First-principles data

| crystal | symmetry | method | theoretical band gap [eV] |
|---|---|---|---|
| K4NiPdS4 | C2/m | DFT (PBEsol) | 0.7 |